First-principles data

- AuAl(010) in P2_1/m, No. 11, 8.7 Å thick: GGA-PBE density of states within about 0.4 eV of the Fermi energy 0.332 states/eV per atom
- SrCaFe4As4 in Cmmm, No. 65: MACE-MPA-0 (machine-learned potential) bulk modulus 81 GPa
- Sn2GeSi in Pmm2, No. 25, point defect As_Sn (next to 2 Ge and 2 Sn), biaxial ε∥ = +0.5% on (001) ≡ {001}_tet, 12.5% As: optB88-vdW density of states within about 0.4 eV of the Fermi energy 0.174 states/eV per atom
- AuAg3, slab cut parallel to the (0001) plane, ≈7 Å thick, Ag → Pt substitution at the outermost Ag sites: GGA-PBEsol theoretical band gap 0.00 eV